Simulation summary

With DFT-PBEsol, we obtain for Nb$_{2}$AlC [R3m] an average volume per atom of 14.3 A^3/atom.

Calculations on KLiSe$_{6}$At$_{2}$ [R3] with DFT-HSE06 yield an average volume per atom of 40.8 A^3/atom.

With GAM, we obtain for CaAg$_{2}$In [P4/mmm] an average volume per atom of 24.5 A^3/atom.

With DFT-r2SCAN, we obtain for CsRbAu$_{2}$Cl$_{2}$F$_{4}$ [Cm] an average volume per atom of 25.6 A^3/atom.

With HISS, we obtain for In4NAs3 [P3m1] (at 3 GPa) an average volume per atom of 23.5 A^3/atom.

Calculations on IrNiSi$_{4}$ [P4/mmm] with DFT-PBEsol yield an average volume per atom of 14.1 A^3/atom.

Calculations on ordered Ir$_{2}$Ge$_{0.5}$Si$_{0.5}$ [P4/mmm] with DFT-PBEsol yield an average volume per atom of 15.1 A^3/atom.

Calculations on MoNiGe$_{2}$ [P4mm] with DFT (LDA) yield an average volume per atom of 14.5 A^3/atom.